Calculated properties

Q: What does r2SCAN+D3(BJ) give for TiPtS4 (P2/m)?
A: The formation energy is -1.0 eV per atom.

Task: estimate the PET-OMat-S (machine-learned potential) result for Ti5Mo4Al (P4/mmm).
Answer: average volume per atom 16 Å3/atom

Q: What does rMS-RPBEl give for HfSn2TiS8 (C2/m)?
A: The average volume per atom is 24 Å3/atom.

Task: estimate the DFT-PBEsol result for Ca1 In1 Rh1 Sn1 (Cmc2$_1$, no. 36) (2 GPa).
Answer: Debye temperature from elastic constants 273.9 K

Task: estimate the DFT-PBEsol result for Ca2RuO4 (Cmce) (at 4 GPa).
Answer: net magnetic moment μ 0.2 μB/atom

Task: estimate the optB88-vdW result for AuGe4BiSb4 (P2) (at 3 GPa).
Answer: average volume per atom 25 Å3/atom

Q: What does DFT (r2SCAN) give for Mg3 S1 Te4 Zn2 (R3m, no. 160)?
A: The volumetric mass density is 4.191 g/cm³, the average nearest-neighbour interatomic distance is 2.633 Å, the a-axis length is 4.359 Å, the c is 53.90 Å and the average distance from the Mg site to its 4 nearest neighbors is 2.723 Å.

Task: estimate the DFT-PBEsol result for Ge1 Ti1 Zr1 (P$\bar{6}$2m, no. 189) (10 GPa).
Answer: electronic DOS in a window of about ±0.2 eV centered on the Fermi energy 0.635 states/eV per atom

Q: What does MS-B86bl give for K1 Se6 U2 (Immm, no. 71) (remark: doubtful: it includes the strain energy of another functional's geometry)?
A: The formation energy is -0.9 eV per atom.

Task: estimate the hybrid DFT (HSE06) result for Au3 Sc5 (P4/mmm, no. 123).
Answer: electronic DOS in a window of about ±0.2 eV centered on the Fermi energy 0.840 states/eV per atom

Task: estimate the DFT (r2SCAN) result for Ca1 Cr1 O6 Sn1 Sr1 (F$\bar{4}$3m, no. 216).
Answer: net magnetic moment μ 0.2 μB/atom

Task: estimate the MACE-MPA-0 (machine-learned potential) result for Br10 Cs1 P2 Rb3 (Pmm2, no. 25) (1.5 GPa).
Answer: average volume per atom 35 Å3/atom

Task: estimate the hybrid DFT (HSE06) result for thallium(I) sulfide (C2/m, no. 12).
Answer: calculated bandgap energy 0.7 eV
Experimentally, Tl2S (R-3) has a band gap of 1.2 eV.

Q: What does DFT (r2SCAN) give for TiW2 (P63/mmc)?
A: The electronic DOS in a window of about ±0.4 eV centered on the Fermi energy is 0.524 states/eV per atom, the G$_{Hill}$ is 84.96 GPa, the E$_{Hill}$ is 226.5 GPa, the elastic stiffness c11 is 367.8 GPa, the elastic stiffness c12 is 160.8 GPa and the elastic stiffness c13 is 156.8 GPa.

Q: What does r2SCAN+rVV10 give for iron(II) selenate (Cmcm, no. 63) (remark: not the ground state)?
A: The average volume per atom is 11 Å3/atom.

Task: estimate the DFT-PBEsol result for Ge1 O8 Zr3 (I$\bar{4}$2m, no. 121) (1.5 GPa).
Answer: average electron effective mass 1.23 m_e